| Formula | Case | Theory | Remark | Out-of-plane polarization in the film's middle as a share of the bulk's [%] |
|---|---|---|---|---|
| a shorted capacitor of polar (Pca21) Hf0.5Zr0.5O2 (001) between Mo(110) electrodes | 8 cation planes thick, ordered alloy, bcc Mo strained to fit the film, abrupt single-domain model, polarization counted from cubic fluorite, with Pt in place of the metal of the electrode's first plane at its top interface, polarized toward the top interface | r2SCAN+rVV10 | not checked against measurements; an electrode reconstructed | 123 |
| a shorted capacitor of wurtzite ZnO (0001) between C-ended TaC(111) electrodes | 8 cation planes thick, rock-salt TaC strained to fit the film, abrupt single-domain model | r2SCAN+rVV10 | not checked against measurements; carriers spilled into the film in r2SCAN+rVV10, so barriers and fields reflect a pinned band edge, not the interface | 106 |
| tetragonal P4mm KNbO$_3$(001) slab between two TiN(001) contacts held at the same potential | 16 cation planes thick, ending in NbO2 below and KO above, rock-salt TiN strained to fit the film, started as one domain, polarized away from the top interface | r2SCAN+rVV10 | not checked against measurements; the electrode is strained by up to 6.0%; carriers spilled into the film in r2SCAN+rVV10, so barriers and fields reflect a pinned band edge, not the interface | 95 |
| parallel-plate capacitor of wurtzite-type Al$_{0.67}$Sc$_{0.33}$N(0001) with both Mo(110) plates grounded | 8 cation planes thick, ordered alloy with zigzag chains of the rarer cation, bcc Mo strained to fit the film, single domain, with 1/3 F added for each outermost cation at its top interface, polarized away from the top interface | r2SCAN+rVV10 | not checked against measurements; an interface reacted | 101 |